Simulation summary

| Crystal | Space group | Theory | Remark | Formation energy per atom [eV/atom] |
|---|---|---|---|---|
| CdHg4S2Se3 | Imm2 | PET-MAD-S 1.6 (machine-learned potential) | - | -0.3 |
| orthorhombic TiMoPtSi3 | Amm2 | DFT (PBEsol) | - | -0.5 |
| orthorhombic AgGe2P3 | Imm2 | PET-OMAD-S (machine-learned potential) | - | 0.0 |
| trigonal BaScPd2Sb2 | P-3m1 | DFT (PBEsol) | - | -1.0 |
| RbLi2AsCl6 | R-3 | DFT (PBEsol) | - | -1.5 |
| tetragonal AgSO4 | I-4 | DFT (PBEsol) | - | -1.0 |
| orthorhombic TeS2 | P2_12_12_1 | PET-OMat-S (machine-learned potential) | doubtful: it includes the strain energy of another functional's geometry | 0.2 |
| monoclinic ordered Mg0.25Hg0.75Se | Pc | SCAN | doubtful: it includes the strain energy of another functional's geometry | -0.5 |
| PbHgSSe | P3m1 | MS-B86bl | - | -0.2 |
| monoclinic Fe2Li6CuAg | Cm | DFT (r2SCAN) | - | 0.1 |
| tetragonal Cs3WO8 | I-42m | DFT (PBEsol) | - | -1.2 |
| tetragonal ordered Cd0.25Zn0.75O | P-4m2 | DFT (r2SCAN) | - | -1.5 |
| trigonal CoAuSn2 | P-3m1 | DFT (LDA) | doubtful: it includes the strain energy of another functional's geometry | -0.2 |
| orthorhombic K2PdF3Cl | Amm2 | PET-MAD-S 1.6 (machine-learned potential) | - | -2.2 |
| thortveitite-type Sc2Ge2O7 | C2/m | DFT (PBEsol) | - | -2.6 |
| Ir2AgPt3Ni2Al8 | Amm2 | DFT (PBEsol) | - | -0.7 |